DFT results

We ran DFT-HSE06 on the (10-11) surface of Nb6Cr7 [R-3m] (8.3 Å film) and found that its work function φ is 3.87 eV.
We ran DFT-PBEsol on CaSb(10-10) [P6_3/mmc] (12.3 Å film) (remark: doubtful) and found that its work function φ is 3.07 eV.
We ran DFT-PBEsol on Co4Fe4Ni5(100) [I4/m] (8.9 Å film) and found that its work function φ is 4.50 eV.
When Ge2Pt2Zn(0001) [P-3m1] (10.3 Å film) is calculated with DFT-PBEsol (remark: doubtful), the work function φ is 4.65 eV.
When NiAs-type cobalt monoantimonide(11-20) [P6_3/mmc] (5.7 Å film) is calculated with DFT (LDA), the work function φ is 4.69 eV.
When CaIn4MgNi2(010) [Amm2] (4.2 Å film) is calculated with DFT-PBEsol, the work function φ is 3.49 eV.
We ran DFT-PBEsol on the (100) surface of Hf2WGa2 [P4/mbm] (10.3 Å film) and found that its work function φ is 4.14 eV.
We ran DFT (LDA) on the (001) surface of LaIr4Ge6 [I-42m] (4.5 Å film) and found that its work function φ is 4.98 eV.
We ran DFT-r2SCAN on Nb2Si6Ta(001) [C222] (19.7 Å film) and found that its work function φ is 4.09 eV.
When Ag2LaZn(11-20) [R-3m] (4.6 Å film) is calculated with HSE12+SOC, the work function φ is 3.54 eV.
When the (001) surface of NiNbO4 [C2/m] (12.2 Å film) is calculated with HSE03 (remark: doubtful), the work function φ is 6.92 eV.
We ran r2SCAN+SOC on the (100) surface of LaSnSe [P4/nmm] (16.7 Å film) and found that its work function φ is 3.73 eV.
We ran DFT (LDA) on FeHf3Rh2(110) [P4/mmm] (8.8 Å film) and found that its work function φ is 3.97 eV.
We ran DFT (LDA) on the (110) surface of Zr3GeO [Cmcm] (10.1 Å film) and found that its work function φ is 3.81 eV.
When Ir8Ni2V(100) [C2/m] (19.5 Å film) is calculated with DFT-HSE06, the work function φ is 4.85 eV.
When SmTl(110) [Pm-3m] (11.0 Å film) is calculated with DFT-PBEsol (remark: doubtful: the cells may differ in a second way, such as a distortion that only some of them made, so their differences needn't come from the stated change), the work function φ is 3.07 eV.